First-principles data

a shorted capacitor of tetragonal (P4mm) BaTiO3 (001) between Fe(001) electrodes, 16 cation planes thick, ending in TiO2 below and BaO above, bcc Fe strained to fit the film, abrupt single-domain model, polarized away from the top interface, planes counted from the interface that the polarization points away from | r2SCAN+rVV10 (remark: not checked against measurements) | electronic density of states D(E_F) in cation layer 1 0.018 per eV per cation | electronic density of states D(E_F) in cation layer 2 0.21 per eV per cation | electronic density of states D(E_F) in cation layer 3 0.0019 per eV per cation | electronic density of states D(E_F) in cation layer 4 0.085 per eV per cation | electronic density of states D(E_F) in cation layer 5 0.0011 per eV per cation | electronic density of states D(E_F) in cation layer 6 0.088 per eV per cation
low-density a-InGaZnO4 model with ρ = 5.24 g·cm⁻³, O atom (bonded to 3 In; 2.96 Å from the defect) at an O vacancy with one H 3.7 Å away (charge -1; as H on metal; the missing O was bonded to 1 In and 2 Zn; the metals nearest to the vacant site are In at 1.7 Å, Zn at 1.8 Å, Zn at 1.9 Å, Zn at 2.5 Å and Zn at 3.2 Å) | LAK on r2SCAN geometries (remark: such values missed their lab check; a learned potential made the glass; metals trap two of the electrons, and in HSE06 such forms are almost never as stable as charge +1) | oxygen-17 quadrupolar coupling C_Q 4.49 MHz